First-principles data

TaSnSe2 (P-6m2), [1-100] axis strained uniaxially by -0.75% by GGA-PBEsol → D(E) averaged from about 0.2 eV below to about 0.2 eV above E_F 0.400 states/eV per atom, average band velocity magnitude at E_F 5.148 10⁵ m/s, energy relative to the unstrained structure 0.487 meV atom⁻¹, uniaxial stress (+ tensile, − compressive) -0.928 GPa
ZrAlSb2 (Amm2) by SCAN → D(E) averaged from about 0.2 eV below to about 0.2 eV above E_F 0.279 states/eV per atom, average band velocity magnitude at E_F 6.919 10⁵ m/s
La2RuPd (Fm-3m) by r²SCAN → D(E) averaged from about 0.2 eV below to about 0.2 eV above E_F 0.591 states/eV per atom, average band velocity magnitude at E_F 3.790 10⁵ m/s, free-carrier plasma energy averaged over all directions 3.392 eV, product of resistivity and electron mean free path, averaged over directions 20.64 10⁻¹⁶ Ω m²
VB (Pnma) by r²SCAN → D(E) averaged from about 0.2 eV below to about 0.2 eV above E_F 0.248 states/eV per atom
CaYPt2 (Fm-3m) by r²SCAN+SOC → D(E) averaged from about 0.2 eV below to about 0.2 eV above E_F 0.423 states/eV per atom, average band velocity magnitude at E_F 7.956 10⁵ m/s
AlB2-type ZrB2, applied [11-20]–[1-100] shear of +2.25% by DFT-LDA → D(E) averaged from about 0.2 eV below to about 0.2 eV above E_F 0.102 states/eV per atom
PdCu4 (I4/m), [001] axis strained uniaxially by +1.5% by HSE → D(E) averaged from about 0.2 eV below to about 0.2 eV above E_F 0.246 states/eV per atom, energy relative to the unstrained structure 0.663 meV atom⁻¹, uniaxial stress (+ tensile, − compressive) 1.055 GPa
ThCr2Si2-type BaRu2As2 (I4/mmm) by HISS → D(E) averaged from about 0.2 eV below to about 0.2 eV above E_F 0.240 states/eV per atom
ScRhCuAu (Pmmm) by GGA-PBEsol → D(E) averaged from about 0.2 eV below to about 0.2 eV above E_F 0.136 states/eV per atom, polycrystalline shear modulus in the Voigt-Reuss-Hill approximation 71.89 GPa, Young's modulus E in the Hill approximation 188.7 GPa, free-carrier plasma energy averaged over all directions 3.129 eV, product of resistivity and electron mean free path, averaged over directions 35.34 10⁻¹⁶ Ω m², ν (Hill average) 0.312
RuNi (P3m1) by r²SCAN+rVV10 → D(E) averaged from about 0.2 eV below to about 0.2 eV above E_F 1.403 states/eV per atom
V4FeW3 (Im-3m), +5.4% shear strain between [110] and [001] by AM05 → D(E) averaged from about 0.2 eV below to about 0.2 eV above E_F 0.546 states/eV per atom, energy relative to the unstrained structure 10.43 meV atom⁻¹, τ 4.947 GPa
1T-VSe2, biaxial ε_∥ = -0.8%, (0001) plane by DFT-LDA → D(E) averaged from about 0.2 eV below to about 0.2 eV above E_F 0.852 states/eV per atom, average band velocity magnitude at E_F 2.786 10⁵ m/s, maximum atom-resolved spin moment 0.000 μ_B